DFT results

43.9Al2O3–56.1HfO2 glass (mol%)
functional: r²SCAN+rVV10
remark: a learned potential made the glass
harmonic heat capacity at 100 K: 0.142 J/g·K
harmonic heat capacity at 150 K: 0.229 J/g·K
harmonic heat capacity at 200 K: 0.304 J/g·K
harmonic heat capacity at 250 K: 0.364 J/g·K
harmonic heat capacity at 300 K: 0.411 J/g·K
harmonic heat capacity at 400 K: 0.473 J/g·K

amorphous Ta51Ti49 oxide
functional: r²SCAN+rVV10
remark: a learned potential made the glass; this method failed its lab check; its conductivities tend to be low
k_AF (T = 100 K): 0.382 W/(m·K)
k_AF (T = 150 K): 0.540 W/(m·K)
k_AF (T = 200 K): 0.656 W/(m·K)
k_AF (T = 250 K): 0.742 W/(m·K)
k_AF (T = 400 K): 0.890 W/(m·K)
k_AF (T = 500 K): 0.939 W/(m·K)

Si0.52Y0.23Al0.18Ba0.07O0.992N0.489 glass
functional: r²SCAN+rVV10
remark: a learned potential made the glass
density: 3.680 g cm⁻³
E-modulus: 116.408 GPa
mean cation coordination number: 4.888
mean nearest-neighbour bond distance: 2.055 Å
energy of formation ΔE_f: -2.591 eV per atom

As19Se81 glass
functional: r²SCAN+rVV10
remark: a learned potential made the glass; this method failed its lab check; its conductivities tend to be low
Allen-Feldman thermal conductivity at 300 K: 0.140 W/(m·K)
thermal diffusivity κ/(ρc) at 300 K: 0.107 mm²/s

Ge36Se32Te32 glass
functional: r²SCAN+rVV10
remark: a learned potential made the glass; its conductivities tend to be high
Cahill–Pohl κ_min at 300 K: 0.26 W/(m·K)
glass-limit thermal conductivity from Cahill's formula for T ≫ Θ_D: 0.26 W/(m·K)
longitudinal sound speed c_L: 2.26 km/s
transverse sound speed c_T: 1.24 km/s

amorphous Si37Te63
functional: r²SCAN+rVV10
remark: a learned potential made the glass
electronic dielectric constant: 8.87
zero-frequency dielectric constant: 12.6

19La2O3–34.5ZrO2–25MgO–21.4HfO2 glass (mol%)
functional: r²SCAN+rVV10
remark: a learned potential made the glass
Cahill–Pohl κ_min at 300 K: 0.91 W/(m·K)
glass-limit thermal conductivity from Cahill's formula for T ≫ Θ_D: 1.0 W/(m·K)
longitudinal sound speed c_L: 5.19 km/s
transverse sound speed c_T: 2.66 km/s

49.3La2O3–50.7ZrO2 glass (mol%)
functional: r²SCAN+rVV10
remark: a learned potential made the glass; this method failed its lab check; its conductivities tend to be low
k_AF (T = 100 K): 0.427 W/(m·K)
k_AF (T = 150 K): 0.571 W/(m·K)
k_AF (T = 200 K): 0.667 W/(m·K)
k_AF (T = 250 K): 0.731 W/(m·K)
k_AF (T = 400 K): 0.822 W/(m·K)
k_AF (T = 500 K): 0.849 W/(m·K)

Ge48Ag13Te26Se13 glass
functional: r²SCAN with HSE06's shift
remark: a learned potential made the glass
real part of the refractive index at 1550 nm: 4.593

Mg14.29Al28.57O57.14 glass, Li_i defect, site average
functional: hybrid DFT (HSE06)
remark: this method failed its lab check; a learned potential made the glass
ε(+1/0) − E_v: 5.06 eV
E_c − ε(+1/0): 0.12 eV

84.4HfO2–11.6Ta2O5–4Al2O3 glass (mol%)
functional: r²SCAN+rVV10
remark: a learned potential made the glass
density: 8.823 g cm⁻³
E-modulus: 145.472 GPa
mean cation coordination number: 6.253
mean nearest-neighbour bond distance: 2.072 Å
energy of formation ΔE_f: -3.546 eV per atom

61.3Al2O3–30.6SiO2–8.1ZrO2 glass (mol%)
functional: r²SCAN+rVV10
remark: a learned potential made the glass
density: 3.227 g cm⁻³
E-modulus: 145.491 GPa
mean cation coordination number: 4.646
mean nearest-neighbour bond distance: 1.812 Å
energy of formation ΔE_f: -3.177 eV per atom

Sb58Ge5S37 glass
functional: r²SCAN+rVV10
remark: a learned potential made the glass; its conductivities tend to be high
Cahill–Pohl κ_min at 300 K: 0.31 W/(m·K)
glass-limit thermal conductivity from Cahill's formula for T ≫ Θ_D: 0.32 W/(m·K)
longitudinal sound speed c_L: 2.58 km/s
transverse sound speed c_T: 1.42 km/s

amorphous Y2O3, Pd on Y's site, mean over sites
functional: hybrid DFT (HSE06)
remark: this method missed its lab check; a learned potential made the glass; often inside a band
vertical level position in the gap measured from E_V, charge change -2 to -3: 5.33 eV
vertical defect level below E_c, charge state -2 to -3: -0.13 eV

40GeO2–40ZrO2–20HfO2 glass (mol%)
functional: r²SCAN+rVV10
remark: a learned potential made the glass; this method failed its lab check; its conductivities tend to be low
k_AF (T = 100 K): 0.415 W/(m·K)
k_AF (T = 150 K): 0.571 W/(m·K)
k_AF (T = 200 K): 0.680 W/(m·K)
k_AF (T = 250 K): 0.759 W/(m·K)
k_AF (T = 400 K): 0.888 W/(m·K)
k_AF (T = 500 K): 0.929 W/(m·K)

77.3SiO2–15.3Y2O3–7.4Al2O3 glass (mol%)
functional: r²SCAN+rVV10
remark: a learned potential made the glass
electronic dielectric constant: 2.64
zero-frequency dielectric constant: 7.57